Simulation summary

With PBEsol, we obtain for sodium at the silver position in chalcopyrite GaAgSe2 (I-42d) (1/10 substitution) a computed widest gap in the density of states around EF of 0.351 eV and a computed occupied-unoccupied gap of 0.351 eV. Experimentally, undoped GaAgSe2 (I-42d) has a band gap of 1.83 eV.

With r2SCAN, we obtain for indium at the hafnium position in Hf3La2O9 (I23) (1/6 substitution) a computed widest gap in the density of states around EF of 2.672 eV and a computed occupied-unoccupied gap of 0.586 eV.

Calculations on neutral antisite scandium on the aluminum sublattice (site 3 of 4) in Al2ScN3 (P3m1) (periodic cell with 48 atoms) with DSH yield a computed widest gap in the density of states around EF of 5.048 eV and a computed occupied-unoccupied gap of 5.048 eV.

Calculations on neutral antisite iodine on the chlorine sublattice in AuRb4I2Cl (P2/m) (periodic cell with 32 atoms) with PBEsol yield a computed widest gap in the density of states around EF of 3.396 eV and a computed occupied-unoccupied gap of 3.396 eV.